At the HISS level, a Si vacancy with 4 N in place of 4 C beside it near the interface of SiO2 on the polar faces of 4H-SiC (d = 3.2 Å into 4H-SiC, interface 1: SiO2/Si-face 4H-SiC(0001)) (remark: one site in one model; shallow levels aren't counted) shows a stable charge across the gap of 4H-SiC of 0.00 e.